Simulation summary

W4S5Se3 [Cm], neutral W vacancy (site 1 of 4), 24-atom cell, from the pure elements by rVV10 (remark: doubtful: it includes the strain energy of another functional's geometry) -> defect formation enthalpy ΔH_f 4.73 eV